Simulation summary

ordered Cd0.5Zn0.5Te0.75Se0.25 [C2, monoclinic]
functional: r2SCAN+rVV10
shear modulus of elasticity: 19 GPa
Young's modulus: 51 GPa

CuGaAlO4 [P4122]
functional: r2SCAN+U
shear modulus of elasticity: 74.2 GPa
Young's modulus: 199 GPa

Nb2AuC [Cmcm, orthorhombic]
functional: r²SCAN
shear modulus of elasticity: 82 GPa
Young's modulus: 218 GPa

ThPo2 [Pnma]
functional: r²SCAN
shear modulus of elasticity: 18 GPa
Young's modulus: 46 GPa

Ni31MnO32 [Immm, orthorhombic]
functional: r2SCAN+U
shear modulus of elasticity: 106 GPa
Young's modulus: 273 GPa

TcAlGe [Cmcm, orthorhombic]
functional: r²SCAN
shear modulus of elasticity: 146 GPa
Young's modulus: 347 GPa

GeB2O4 [Pna21, orthorhombic]
functional: r²SCAN
shear modulus of elasticity: 88 GPa
Young's modulus: 207 GPa

B2 TaW
functional: r²SCAN
shear modulus of elasticity: 72 GPa
Young's modulus: 197 GPa

TiNbMoN3 [R3c, rhombohedral]
functional: r²SCAN
shear modulus of elasticity: 191 GPa
Young's modulus: 480 GPa

NaLiCaMo6Se8 [P1, triclinic]
functional: r²SCAN
shear modulus of elasticity: 26 GPa
Young's modulus: 63 GPa

KCaSb [P4/nmm]
functional: r2SCAN+rVV10
shear modulus of elasticity: 11 GPa
Young's modulus: 27 GPa

Li4WO5 [P-1]
functional: r²SCAN
shear modulus of elasticity: 61 GPa
Young's modulus: 151 GPa

BiScO2(OH)2 [Cm, monoclinic]
functional: r2SCAN+D4
shear modulus of elasticity: 26 GPa
Young's modulus: 72 GPa

ordered BeTe0.5Se0.5 [Pna21, orthorhombic]
functional: r2SCAN+rVV10
shear modulus of elasticity: 49 GPa
Young's modulus: 119 GPa

Fe3NiSi4 [R3, rhombohedral]
functional: GGA-PBEsol
shear modulus of elasticity: 130 GPa
Young's modulus: 329 GPa

Ca7Cd2Se3S6 [P-3m1, trigonal]
functional: r2SCAN+rVV10
shear modulus of elasticity: 40 GPa
Young's modulus: 99 GPa

La2Al2B9 [I4/mmm]
functional: GGA-PBEsol
shear modulus of elasticity: 94 GPa
Young's modulus: 232 GPa

Ca4SiTe2 [I-42d, tetragonal]
functional: r2SCAN+rVV10
shear modulus of elasticity: 25 GPa
Young's modulus: 63 GPa

KTe4 [P21/c, monoclinic]
functional: r²SCAN
shear modulus of elasticity: 6 GPa
Young's modulus: 17 GPa

Cs2NaAl2AsSe3 [Pnma]
functional: r2SCAN+rVV10
shear modulus of elasticity: 11 GPa
Young's modulus: 29 GPa

Ga2SnBi2 [I4/mmm]
functional: r2SCAN+rVV10
shear modulus of elasticity: 12 GPa
Young's modulus: 33 GPa

Cs3Al12O5N9 [P-42m, tetragonal]
functional: r2SCAN+rVV10
shear modulus of elasticity: 17 GPa
Young's modulus: 43 GPa

brannerite-type MnV2O6
functional: r2SCAN+U
shear modulus of elasticity: 47 GPa
Young's modulus: 117 GPa

Mn2AlO6 [Cmmm, orthorhombic]
functional: r²SCAN
shear modulus of elasticity: 121 GPa
Young's modulus: 309 GPa